DFT results

formula; symmetry; case; method; magnetization M [μB per atom]
Hf3ReS4Se4; P3m1, trigonal; at 4 GPa; SCAN; 0.0
Li4Fe3CoO8; R-3m; +1% uniaxial strain along [0001], other dimensions held; DFT (PBE); 0.8
VSSe; P63mc, hexagonal; on the lattice of MoSSe; DFT (PBEsol); 0.3
Fe2CoPd; P4/mmm; -; r2SCAN meta-GGA; 2.1